First-principles data

CuAu-I ordered InGaAs2 [P-4m2], S on As's site next to interstitial H, In and Ga in alternate (001) planes (the real alloy is mostly random), charge 0, Cs symmetry
functional: RPBE at r2SCAN's lattice
H-Ga bond distance at the defect in the 64-site cell with one k-point: 1.630 Å
S-Ga bond distance at the defect in the 64-site cell with one k-point: 2.383 Å

zinc-blende GaAs [No. 216], pair made of S on the As site and H in an interstitial position, charge state 0, C_3v symmetry
functional: r²SCAN
H-Ga bond distance at the defect in the 64-site cell with one k-point: 1.607 Å
⟨d(S–Ga)⟩ (defect S, 3 neighbors, 64-site cell, 1 k-point): 2.384 Å
net integrated spin magnetization: 0 μB